Relaxed structures from a DFT study of these cases:
- H2 adsorbed on a full inhibitor layer of diethyl sulfide (bound by Et2S → C2H5S* + C2H5*; 2.5 per nm²) on bare Ru(0001)
- the reaction C2H5S* + H2 → C2H6S + H* at a full inhibitor layer of diethyl sulfide (bound by Et2S → C2H5S* + C2H5*; 2.5 per nm²) on bare Ru(0001)

They can include metastable forms and reference structures, such as a clean host or a free molecule. Learned potentials proposed many of the starting structures, and made any amorphous part.

A slab (C16H40Ru100S4), relaxed in r2SCAN+rVV10 with the first 50 atoms held:
160
Lattice="13.485 0 0 -6.7425 11.6784 0 0 0 27.5" pbc="T T F"
Ru 0 1.557 6
Ru 2.697 1.557 6
Ru 5.394 1.557 6
Ru 8.091 1.557 6
Ru 10.788 1.557 6
Ru -1.349 3.893 6
Ru 1.348 3.893 6
Ru 4.045 3.893 6
Ru 6.742 3.893 6
Ru 9.439 3.893 6
Ru -2.697 6.229 6
Ru 0 6.229 6
Ru 2.697 6.229 6
Ru 5.394 6.229 6
Ru 8.091 6.229 6
Ru -4.046 8.564 6
Ru -1.349 8.564 6
Ru 1.348 8.564 6
Ru 4.045 8.564 6
Ru 6.742 8.564 6
Ru -5.394 10.9 6
Ru -2.697 10.9 6
Ru 0 10.9 6
Ru 2.697 10.9 6
Ru 5.394 10.9 6
Ru 1.348 0.779 8.126
Ru 4.045 0.779 8.126
Ru 6.742 0.779 8.126
Ru 9.439 0.779 8.126
Ru 12.136 0.779 8.126
Ru 0 3.114 8.126
Ru 2.697 3.114 8.126
Ru 5.394 3.114 8.126
Ru 8.091 3.114 8.126
Ru 10.788 3.114 8.126
Ru -1.349 5.45 8.126
Ru 1.348 5.45 8.126
Ru 4.045 5.45 8.126
Ru 6.742 5.45 8.126
Ru 9.439 5.45 8.126
Ru -2.697 7.786 8.126
Ru 0 7.786 8.126
Ru 2.697 7.786 8.126
Ru 5.394 7.786 8.126
Ru 8.091 7.786 8.126
Ru -4.046 10.121 8.126
Ru -1.349 10.121 8.126
Ru 1.348 10.121 8.126
Ru 4.045 10.121 8.126
Ru 6.742 10.121 8.126
Ru 0 1.552 10.233
Ru 5.394 1.568 10.249
Ru 10.782 1.557 10.237
Ru 4.048 3.904 10.228
Ru 6.733 3.884 10.248
Ru -2.696 6.23 10.246
Ru 0 6.231 10.222
Ru 2.696 6.225 10.242
Ru 8.101 6.226 10.245
Ru -4.046 8.563 10.241
Ru -1.351 8.561 10.244
Ru 4.048 8.563 10.234
Ru -2.694 10.892 10.246
Ru 5.384 10.908 10.244
Ru 2.689 1.555 10.268
Ru 8.1 1.555 10.266
Ru -1.357 3.9 10.254
Ru 1.345 3.896 10.255
Ru 9.442 3.894 10.258
Ru 5.39 6.23 10.257
Ru 6.74 8.549 10.256
Ru 1.334 8.567 10.272
Ru -5.385 10.91 10.256
Ru -0.005 10.898 10.251
Ru 2.703 10.92 10.253
Ru 4.04 0.745 12.295
Ru 1.362 0.764 12.342
Ru 6.725 0.776 12.283
Ru 12.097 0.759 12.323
Ru -0.012 3.108 12.308
Ru 2.719 3.146 12.301
Ru 5.374 3.137 12.306
Ru 8.105 3.121 12.3
Ru 10.773 3.12 12.288
Ru -1.401 5.418 12.345
Ru 1.343 5.449 12.323
Ru 4.037 5.378 12.328
Ru 9.395 5.374 12.338
Ru 6.773 5.46 12.292
Ru -2.706 7.79 12.321
Ru -0.014 7.832 12.347
Ru 2.692 7.77 12.309
Ru 5.415 7.756 12.338
Ru 8.07 7.785 12.323
Ru -4.055 10.137 12.322
Ru 1.349 10.128 12.296
Ru 4.057 10.12 12.304
Ru 6.74 10.116 12.262
Ru -1.31 10.195 12.336
Ru 9.422 0.75 12.371
S -0.038 1.56 14.006
C 4.065 4.053 14.048
S -0.015 6.234 13.992
S -4.111 8.601 14.029
S 4.022 8.555 14.004
C 8.23 4.7 14.067
C -1.309 11.537 14.063
H 4.498 0.496 14.233
H 6.257 0.639 14.192
H 3.193 3.323 14.199
H 4.972 3.354 14.2
H 7.986 3.593 14.21
H 7.211 5.184 14.239
C 9.139 0.117 14.412
H 1.702 10.924 14.485
H 3.377 11.39 14.681
H 7.754 1.598 15.257
H 10.013 4.526 15.286
C 4.045 4.93 15.307
C 9.063 5.065 15.302
H 3.141 5.543 15.308
H 4.903 5.605 15.315
H 9.293 6.131 15.306
H -1.998 9.923 15.333
H -0.251 10.106 15.303
C -1.193 10.657 15.313
C 8.741 1.166 15.444
H 9.456 1.993 15.439
H -5.749 10.582 15.394
H 1.44 3.418 15.731
C 0.001 1.819 15.834
C 0.07 6.29 15.833
C 3.911 8.772 15.832
C -4.489 8.893 15.829
H 5.224 10.477 15.85
H -4.1 11.014 15.813
H 2.153 1.825 15.984
H -1.245 7.979 16.02
H 2.985 9.327 15.996
C -4.914 10.327 16.049
H -0.867 2.445 16.05
H -2.058 6.418 16.139
H 0.993 6.829 16.059
H 8.211 8.176 16.078
H 6.034 8.935 16.132
C 1.307 2.464 16.246
H 4.062 4.328 16.226
H 8.535 4.817 16.231
H 0.17 5.253 16.158
H -1.239 11.252 16.235
H -0.143 0.837 16.291
H 3.814 7.77 16.255
C 5.13 9.507 16.344
C -1.155 6.966 16.41
H -3.586 8.629 16.383
H 8.73 0.742 16.459
H -5.217 10.479 17.09
H 1.324 2.641 17.325
H 5.06 9.667 17.423
H -1.085 7.013 17.5

A slab (C14H36Ru100S3), relaxed in r2SCAN+rVV10 with the first 50 atoms held:
153
Lattice="13.485 0 0 -6.7425 11.6784 0 0 0 27.5" pbc="T T F"
Ru 0 1.557 6
Ru 2.697 1.557 6
Ru 5.394 1.557 6
Ru 8.091 1.557 6
Ru 10.788 1.557 6
Ru -1.349 3.893 6
Ru 1.348 3.893 6
Ru 4.045 3.893 6
Ru 6.742 3.893 6
Ru 9.439 3.893 6
Ru -2.697 6.229 6
Ru 0 6.229 6
Ru 2.697 6.229 6
Ru 5.394 6.229 6
Ru 8.091 6.229 6
Ru -4.046 8.564 6
Ru -1.349 8.564 6
Ru 1.348 8.564 6
Ru 4.045 8.564 6
Ru 6.742 8.564 6
Ru -5.394 10.9 6
Ru -2.697 10.9 6
Ru 0 10.9 6
Ru 2.697 10.9 6
Ru 5.394 10.9 6
Ru 1.348 0.779 8.126
Ru 4.045 0.779 8.126
Ru 6.742 0.779 8.126
Ru 9.439 0.779 8.126
Ru 12.136 0.779 8.126
Ru 0 3.114 8.126
Ru 2.697 3.114 8.126
Ru 5.394 3.114 8.126
Ru 8.091 3.114 8.126
Ru 10.788 3.114 8.126
Ru -1.349 5.45 8.126
Ru 1.348 5.45 8.126
Ru 4.045 5.45 8.126
Ru 6.742 5.45 8.126
Ru 9.439 5.45 8.126
Ru -2.697 7.786 8.126
Ru 0 7.786 8.126
Ru 2.697 7.786 8.126
Ru 5.394 7.786 8.126
Ru 8.091 7.786 8.126
Ru -4.046 10.121 8.126
Ru -1.349 10.121 8.126
Ru 1.348 10.121 8.126
Ru 4.045 10.121 8.126
Ru 6.742 10.121 8.126
Ru 0.002 1.551 10.229
Ru 5.395 1.566 10.247
Ru 10.781 1.558 10.233
Ru -1.359 3.898 10.248
Ru 4.049 3.904 10.225
Ru 6.735 3.883 10.246
Ru -2.697 6.231 10.225
Ru 0 6.231 10.221
Ru 2.695 6.228 10.245
Ru 8.104 6.23 10.244
Ru -1.347 8.559 10.237
Ru 4.048 8.561 10.233
Ru 6.744 8.551 10.245
Ru -5.386 10.905 10.247
Ru -2.695 10.886 10.246
Ru 5.387 10.905 10.246
Ru 2.689 1.552 10.265
Ru 8.1 1.555 10.273
Ru 1.344 3.898 10.259
Ru 9.441 3.899 10.259
Ru 5.391 6.231 10.256
Ru -4.038 8.559 10.27
Ru 1.335 8.568 10.279
Ru -0.01 10.896 10.253
Ru 2.699 10.921 10.257
Ru 1.367 0.748 12.342
Ru 4.037 0.732 12.294
Ru 6.721 0.776 12.286
Ru 12.096 0.761 12.32
Ru -0.012 3.109 12.31
Ru 2.72 3.142 12.298
Ru 5.377 3.136 12.306
Ru 8.111 3.123 12.305
Ru 10.772 3.124 12.288
Ru -1.41 5.424 12.327
Ru 1.339 5.448 12.329
Ru 4.038 5.377 12.328
Ru 6.782 5.464 12.292
Ru -2.73 7.802 12.312
Ru 2.705 7.771 12.317
Ru 5.434 7.759 12.334
Ru 8.095 7.815 12.322
Ru -4.072 10.1 12.324
Ru 1.346 10.133 12.302
Ru 4.059 10.123 12.304
Ru 6.772 10.096 12.265
Ru 9.423 0.751 12.372
Ru 9.397 5.41 12.353
Ru -0.023 7.836 12.351
Ru -1.345 10.18 12.35
H -4.027 8.549 13.438
S -0.026 1.543 13.991
C 4.062 4.04 14.039
S -0.055 6.208 13.993
S 4.067 8.552 14.001
C 8.211 4.763 14.063
C -1.384 11.528 14.059
H 4.448 0.533 14.209
H 6.216 0.584 14.208
H 3.182 3.316 14.189
H 4.965 3.33 14.189
H 8.039 3.647 14.225
H 7.154 5.185 14.207
C 9.082 0.095 14.392
H 1.616 10.919 14.436
H 3.298 11.335 14.689
H 7.711 1.606 15.209
H 9.99 4.826 15.309
C 4.054 4.9 15.309
C 8.976 5.231 15.309
H 4.944 5.532 15.337
H 3.18 5.555 15.307
H 9.053 6.319 15.317
H -2.233 9.975 15.32
H -0.472 10.013 15.312
C -1.367 10.638 15.31
C 8.676 1.142 15.426
H 9.417 1.946 15.457
C 0.059 1.642 15.83
H 1.362 3.359 15.827
C -0.299 5.954 15.809
H -2.155 7.048 15.808
H 2.204 1.809 15.94
H -0.707 4.944 15.885
H 1.969 7.845 15.864
C 4.001 8.559 15.851
H -0.852 2.162 16.134
H 2.115 9.583 16.107
H 0.019 0.61 16.184
H 4.033 4.287 16.219
H 8.472 4.909 16.229
H 4.509 7.646 16.163
H 4.595 9.421 16.161
H -1.372 11.24 16.228
C 1.319 2.36 16.265
H 0.693 5.973 16.265
H -0.76 7.994 16.329
C 2.57 8.621 16.343
H 8.615 0.705 16.434
C -1.223 7.008 16.376
H 1.346 2.454 17.353
H -1.459 6.784 17.419
H 2.536 8.476 17.426

A slab (C14H36Ru100S3), relaxed in r2SCAN+rVV10 with the first 50 atoms held:
153
Lattice="13.485 0 0 -6.7425 11.6784 0 0 0 27.5" pbc="T T F"
Ru 0 1.557 6
Ru 2.697 1.557 6
Ru 5.394 1.557 6
Ru 8.091 1.557 6
Ru 10.788 1.557 6
Ru -1.348 3.893 6
Ru 1.348 3.893 6
Ru 4.045 3.893 6
Ru 6.742 3.893 6
Ru 9.44 3.893 6
Ru -2.697 6.228 6
Ru 0 6.228 6
Ru 2.697 6.228 6
Ru 5.394 6.228 6
Ru 8.091 6.228 6
Ru -4.045 8.564 6
Ru -1.348 8.564 6
Ru 1.348 8.564 6
Ru 4.045 8.564 6
Ru 6.742 8.564 6
Ru -5.394 10.9 6
Ru -2.697 10.9 6
Ru 0 10.9 6
Ru 2.697 10.9 6
Ru 5.394 10.9 6
Ru 1.348 0.779 8.126
Ru 4.045 0.779 8.126
Ru 6.742 0.779 8.126
Ru 9.44 0.779 8.126
Ru 12.136 0.779 8.126
Ru 0 3.114 8.126
Ru 2.697 3.114 8.126
Ru 5.394 3.114 8.126
Ru 8.091 3.114 8.126
Ru 10.788 3.114 8.126
Ru -1.348 5.45 8.126
Ru 1.348 5.45 8.126
Ru 4.045 5.45 8.126
Ru 6.742 5.45 8.126
Ru 9.44 5.45 8.126
Ru -2.697 7.786 8.126
Ru 0 7.786 8.126
Ru 2.697 7.786 8.126
Ru 5.394 7.786 8.126
Ru 8.091 7.786 8.126
Ru -4.045 10.121 8.126
Ru -1.348 10.121 8.126
Ru 1.348 10.121 8.126
Ru 4.045 10.121 8.126
Ru 6.742 10.121 8.126
Ru 0.001 1.551 10.229
Ru 5.395 1.565 10.249
Ru 10.781 1.558 10.232
Ru -1.36 3.899 10.249
Ru 4.05 3.904 10.226
Ru 6.737 3.884 10.248
Ru -2.699 6.233 10.227
Ru 0 6.232 10.223
Ru 2.696 6.228 10.244
Ru 8.106 6.224 10.244
Ru -1.35 8.56 10.239
Ru 4.048 8.561 10.232
Ru -2.688 10.888 10.246
Ru 5.386 10.907 10.243
Ru 2.689 1.552 10.264
Ru 8.1 1.555 10.275
Ru 1.344 3.899 10.259
Ru 9.442 3.9 10.259
Ru 5.391 6.23 10.254
Ru -4.041 8.561 10.272
Ru 1.334 8.568 10.28
Ru 6.746 8.553 10.251
Ru -5.386 10.904 10.253
Ru -0.011 10.896 10.253
Ru 2.699 10.921 10.256
Ru 4.034 0.736 12.296
Ru 1.362 0.761 12.337
Ru 6.72 0.776 12.286
Ru 12.098 0.764 12.319
Ru -0.013 3.111 12.309
Ru 2.721 3.141 12.299
Ru 5.377 3.136 12.307
Ru 8.113 3.124 12.307
Ru 10.769 3.123 12.289
Ru -1.409 5.422 12.329
Ru 1.339 5.45 12.328
Ru 4.039 5.376 12.329
Ru 6.778 5.466 12.294
Ru -2.732 7.805 12.289
Ru 2.703 7.772 12.315
Ru 5.421 7.756 12.328
Ru 8.111 7.798 12.316
Ru -4.049 10.096 12.319
Ru 1.347 10.137 12.305
Ru 4.06 10.118 12.302
Ru 6.768 10.1 12.285
Ru 9.423 0.75 12.373
Ru 9.398 5.424 12.362
Ru -0.022 7.835 12.354
Ru -1.358 10.174 12.359
H -5.377 9.332 13.416
S -0.028 1.548 13.994
C 4.061 4.042 14.043
S -0.053 6.205 13.995
S 4.063 8.548 14.006
C 8.209 4.766 14.065
C -1.397 11.523 14.063
H 4.438 0.533 14.213
H 6.205 0.577 14.207
H 3.18 3.323 14.195
H 4.96 3.33 14.196
H 8.04 3.649 14.223
H 7.152 5.184 14.212
C 9.066 0.067 14.379
H 1.6 10.886 14.411
H 3.279 11.304 14.681
H 7.696 1.581 15.194
H 9.991 4.83 15.309
C 4.058 4.912 15.307
C 8.974 5.228 15.316
H 4.948 5.544 15.329
H 3.185 5.568 15.302
H 9.042 6.316 15.334
H -2.251 9.988 15.34
H -0.49 10.004 15.316
C -1.377 10.641 15.319
C 8.65 1.101 15.422
H 9.399 1.895 15.477
C 0.059 1.624 15.834
C -0.299 5.942 15.81
H -2.153 7.04 15.815
H 2.206 1.785 15.935
H 1.366 3.339 15.856
H -0.71 4.933 15.881
H 1.99 7.803 15.895
C 4.001 8.572 15.856
H -0.849 2.142 16.148
H 2.09 9.55 16.097
H 0.017 0.587 16.174
H 4.038 4.306 16.222
H 8.474 4.893 16.233
H 4.532 7.675 16.175
H 4.577 9.451 16.155
H -1.366 11.247 16.234
C 1.323 2.331 16.275
H 0.693 5.956 16.266
H -0.756 7.981 16.339
H 8.567 0.65 16.422
C -1.221 6.996 16.381
C 2.571 8.606 16.353
H 1.357 2.405 17.365
H -1.458 6.767 17.424
H 2.546 8.485 17.439
